First-principles data

formula	method	remark	result
Na(110) on LiF(001) (rock salt structure)	r2SCAN+rVV10 with HSE06 band edges	-	n-type Schottky barrier 4.55 eV
PtSi/GaP(110) metal-semiconductor junction	r2SCAN with HSE06 band edges	this method failed a lab check: a barrier's change between two contacts on one III–V crystal; this method failed a lab check: a barrier's change between two nitrides or other such compounds on Si or Ge	n-type Schottky barrier 1.53 eV; p-type Schottky barrier 0.708 eV
VH<sub>2</sub>(111) [Fm-3m] on Sr<sub>3</sub>BiN(110) [Pm-3m]	r2SCAN+rVV10 with HSE06 band edges	this method failed a lab check: a barrier's change between two metals on one substrate	n-type Schottky barrier 0.938 eV
Ta(110) [Im-3m] on ZrGeO<sub>4</sub>(001) [I4<sub>1</sub>/a], coincidence cell 2	r2SCAN+rVV10 with HSE06 band edges	this method failed a lab check: a barrier's change between two metals on one substrate	n-type Schottky barrier 1.32 eV; p-type Schottky barrier 4.50 eV
Sn(100) [I4<sub>1</sub>/amd] on CuAlO<sub>2</sub>(11-20) [R-3m]	r2SCAN+rVV10 with HSE06 band edges	this method failed a lab check: a barrier's change between two metals on one substrate	n-type Schottky barrier 1.88 eV; p-type Schottky barrier 1.62 eV
Au(100) [Fm-3m] on BaSnO<sub>3</sub>(100) [Pm-3m]	r2SCAN+rVV10 with HSE06 band edges	this method failed a lab check: a barrier's change between two metals on one substrate	n-type Schottky barrier 0.631 eV; p-type Schottky barrier 1.95 eV
MgPd(111) [Pm-3m] on InSiTe<sub>3</sub>(0001) [P-31m]	r2SCAN+rVV10 with HSE06 band edges	this method failed a lab check: a barrier's change between two metals on one substrate	n-type Schottky barrier 0.109 eV; p-type Schottky barrier 0.764 eV
Pbcn Mo2C(010) on P-1 HfZrO4(101) [baddeleyite (-101)]	r2SCAN+rVV10 with HSE06 band edges	this method failed a lab check: a barrier's change between two metals on one substrate	n-type Schottky barrier 1.25 eV; p-type Schottky barrier 4.12 eV
Sb(0001) on top of polar orthorhombic hafnia-type HfO<sub>2</sub>(100)	r2SCAN+rVV10 with HSE06 band edges	-	n-type Schottky barrier 2.58 eV
MoN/CdTe(001) metal-semiconductor junction	r2SCAN with HSE06 band edges	this method failed a lab check: a barrier's change between two contacts on one III–V crystal; this method failed a lab check: a barrier's change between two nitrides or other such compounds on Si or Ge	n-type Schottky barrier 0.483 eV; p-type Schottky barrier 0.760 eV
P-6m2 NbN(10-11) on P42/mnm CoF2(100), fit 3	r2SCAN+rVV10 with HSE06 band edges	this method failed a lab check: a barrier's change between two metals on one substrate	n-type Schottky barrier 1.84 eV; p-type Schottky barrier 3.13 eV
P4/mmm MnPt(110) on I41/amd TiO2(112)	r2SCAN+rVV10 with HSE06 band edges	this method failed a lab check: a barrier's change between two metals on one substrate	n-type Schottky barrier 0.454 eV; p-type Schottky barrier 3.14 eV
Cu(100) [Fm-3m] on Mg<sub>3</sub>NF<sub>3</sub>(100) [Pm-3m], coincidence cell 2	r2SCAN+rVV10 with HSE06 band edges	this method failed a lab check: a barrier's change between two metals on one substrate	n-type Schottky barrier 2.27 eV; p-type Schottky barrier 3.21 eV
Ag(111) on top of AlF<sub>3</sub>(01−12)	r2SCAN+rVV10 with HSE06 band edges	-	n-type Schottky barrier 1.85 eV
BaPd(010) [Cmcm] on NbRuSb(110) [F-43m]	r2SCAN+rVV10 with HSE06 band edges	this method failed a lab check: a barrier's change between two metals on one substrate	n-type Schottky barrier 0.442 eV; p-type Schottky barrier 0.551 eV
Pd(100) [Fm-3m] on ZnIn<sub>2</sub>Te<sub>4</sub>(100) [I-4]	r2SCAN+rVV10 with HSE06 band edges	this method failed a lab check: a barrier's change between two metals on one substrate	n-type Schottky barrier 1.42 eV; p-type Schottky barrier 0.0257 eV
Mg(0001) on top of YF<sub>3</sub>(010)	r2SCAN+rVV10 with HSE06 band edges	-	n-type Schottky barrier 2.70 eV
Re(10-10) [P6<sub>3</sub>/mmc] on ZnSiO<sub>3</sub>(100) [C2/c]	r2SCAN+rVV10 with HSE06 band edges	this method failed a lab check: a barrier's change between two metals on one substrate	n-type Schottky barrier 1.91 eV; p-type Schottky barrier 3.64 eV
ScSi(010) [Cmcm] on CaF<sub>2</sub>(110) [Fm-3m]	r2SCAN+rVV10 with HSE06 band edges	this method failed a lab check: a barrier's change between two metals on one substrate	n-type Schottky barrier 1.49 eV; p-type Schottky barrier 8.00 eV
Al(111) [Fm-3m] on BaMg<sub>2</sub>Sb<sub>2</sub>(0001) [P-3m1]	r2SCAN+rVV10 with HSE06 band edges	this method failed a lab check: a barrier's change between two metals on one substrate	n-type Schottky barrier 0.332 eV; p-type Schottky barrier 0.834 eV
Ti(0001) [P6<sub>3</sub>/mmc] on SiS<sub>2</sub>(100) [Ibam], coincidence cell 3	r2SCAN+rVV10 with HSE06 band edges	this method failed a lab check: a barrier's change between two metals on one substrate	n-type Schottky barrier 1.90 eV; p-type Schottky barrier 1.98 eV
Fm-3m Pd(111) on C2/c SnNb2O6(100)	r2SCAN+rVV10 with HSE06 band edges	this method failed a lab check: a barrier's change between two metals on one substrate	n-type Schottky barrier 1.28 eV; p-type Schottky barrier 1.20 eV
Ga(001) [Cmce] on AlGaN<sub>2</sub>(100) [Pmc2<sub>1</sub>] [wurtzite (11-20)]	r2SCAN+rVV10 with HSE06 band edges	this method failed a lab check: a barrier's change between two metals on one substrate	n-type Schottky barrier 1.80 eV; p-type Schottky barrier 2.59 eV
PtCoO<sub>2</sub>(0001) [R-3m] on Ca<sub>3</sub>VN<sub>3</sub>(010) [Cmcm], coincidence cell 2	r2SCAN+rVV10 with HSE06 band edges	this method failed a lab check: a barrier's change between two metals on one substrate	n-type Schottky barrier 1.50 eV; p-type Schottky barrier 0.405 eV
TaB(010) [Cmcm] on NbRuSb(110) [F-43m]	r2SCAN+rVV10 with HSE06 band edges	this method failed a lab check: a barrier's change between two metals on one substrate	n-type Schottky barrier 0.432 eV; p-type Schottky barrier 0.561 eV
Pb(111) on top of NaTaO<sub>3</sub>(001)	r2SCAN+rVV10 with HSE06 band edges	-	n-type Schottky barrier 0.203 eV
W(111) [Im-3m] on YSF(0001) [P6<sub>3</sub>/mmc], coincidence cell 2	r2SCAN+rVV10 with HSE06 band edges	this method failed a lab check: a barrier's change between two metals on one substrate	n-type Schottky barrier 0.559 eV; p-type Schottky barrier 2.97 eV
P-3m1 Sc2C(01-11) on Pnma YScO3(100)	r2SCAN+rVV10 with HSE06 band edges	this method failed a lab check: a barrier's change between two metals on one substrate	n-type Schottky barrier 1.96 eV; p-type Schottky barrier 4.34 eV
FeNi(101) [P4/mmm] on Mg<sub>2</sub>Ge(111) [Fm-3m]	r2SCAN+rVV10 with HSE06 band edges	this method failed a lab check: a barrier's change between two metals on one substrate	n-type Schottky barrier -0.105 eV; p-type Schottky barrier 0.526 eV
YSi(111) [Cmcm] on Si(110) [Fd-3m]	r2SCAN+rVV10 with HSE06 band edges	this method failed a lab check: a barrier's change between two metals on one substrate	n-type Schottky barrier 0.758 eV; p-type Schottky barrier 0.358 eV
Au(111) [Fm-3m] on CaO(100) [Fm-3m]	r2SCAN+rVV10 with HSE06 band edges	this method failed a lab check: a barrier's change between two metals on one substrate	n-type Schottky barrier 3.86 eV; p-type Schottky barrier 1.45 eV
Pt<sub>2</sub>B(0001) [P6<sub>3</sub>/mmc] on CsN<sub>3</sub>(100) [I4/mcm]	r2SCAN+rVV10 with HSE06 band edges	this method failed a lab check: a barrier's change between two metals on one substrate	n-type Schottky barrier 2.31 eV; p-type Schottky barrier 3.09 eV